Task: estimate the r2SCAN+U result for Cu2Co3O8 [P-1].
Answer: B$_{0}$ 208 GPa

Task: estimate the r²SCAN result for Ti$_{4}$Ga$_{5}$Al [P4/m].
Answer: B$_{0}$ 120 GPa